Calculated properties

orthorhombic Ca₅YGe₃ (Pnma), (100)-oriented surface
functional: DFT-r2SCAN
surface energy γ: 0.79 J/m2

orthorhombic La₂Ti₃O₇Se₂ (Cmc2₁), (100)-oriented surface
functional: DFT-r2SCAN
surface energy γ: 0.17 J/m2

rhombohedral Sc₃MoO₆ (R3̄), (0001)-oriented surface
functional: r²SCAN+U
surface energy γ: 1.51 J/m2

hexagonal ZnSc₂Ga₂O₇ (P6₃mc), (202̄1)-oriented surface
functional: DFT-r2SCAN
remark: may be polar
surface energy γ: 1.41 J/m2

rhombohedral BeS (R3m), (112̄0)-oriented surface
functional: DFT-r2SCAN
surface energy γ: 0.64 J/m2

rhombohedral TiMnCoNiSb₂ (R3m), (011̄2)-oriented surface
functional: DFT-r2SCAN
surface energy γ: 1.57 J/m2

orthorhombic Si₂As₄Se (Pnma), (100)-oriented surface
functional: r²SCAN+rVV10
surface energy γ: 0.11 J/m2

orthorhombic MnAl₂GeN₄ (Pmn2₁), (001)-oriented surface
functional: DFT-r2SCAN
remark: may be polar
surface energy γ: 2.14 J/m2

trigonal Mn₁₃Ge₂I₂₄ (P3̄), (101̄0)-oriented surface
functional: DFT-r2SCAN
surface energy γ: 0.12 J/m2

monoclinic KBa₄GaAs₂Te₃ (P2₁/c), (010)-oriented surface
functional: r²SCAN+rVV10
surface energy γ: 0.52 J/m2

CoZn3Ga (R-3m), (21-31) surface, no spin
functional: DFT-r2SCAN
surface energy γ: 1.27 J/m2

Ba2LuHO3 (P4/nmm), (001) surface
functional: r²SCAN+rVV10
surface energy γ: 0.36 J/m2

orthorhombic Rh₂O₃ (Pbcn), (102)-oriented surface
functional: DFT-r2SCAN
surface energy γ: 1.88 J/m2

orthorhombic HfMo₂N₄ (Pnnm), (010)-oriented surface
functional: DFT-r2SCAN
surface energy γ: 2.34 J/m2

Al3BN4 (Cm), (010) surface
functional: DFT-r2SCAN
surface energy γ: 1.91 J/m2

tetragonal Zn₂AlPN₄ (I4̄), (110)-oriented surface
functional: DFT-r2SCAN
remark: may be polar
surface energy γ: 2.47 J/m2

tetragonal AgCuGaAlS₄ (I4̄), (110)-oriented surface
functional: r²SCAN+rVV10
surface energy γ: 0.97 J/m2

monoclinic Ca₇AgZn₈O₁₆ (Pm), (100)-oriented surface
functional: DFT-r2SCAN
remark: may be polar
surface energy γ: 1.26 J/m2

orthorhombic LaIrO₃ (Pnma), (011)-oriented surface
functional: DFT-r2SCAN
remark: may be polar
surface energy γ: 1.57 J/m2

orthorhombic W₃IrB₃ (Cmcm), (130)-oriented surface
functional: DFT-r2SCAN
surface energy γ: 2.49 J/m2

OsZnSi (Fdd2), (113) surface
functional: DFT-r2SCAN
remark: may be polar
surface energy γ: 1.86 J/m2

cubic TiMo (Pm3̄m), (310)-oriented surface
functional: DFT-r2SCAN
surface energy γ: 2.21 J/m2

rhombohedral Ta₃BeB₅ (R32), (202̄5)-oriented surface
functional: DFT-r2SCAN
surface energy γ: 2.71 J/m2

monoclinic Pd₂AlSi (P2₁), (021)-oriented surface
functional: DFT-r2SCAN
surface energy γ: 1.17 J/m2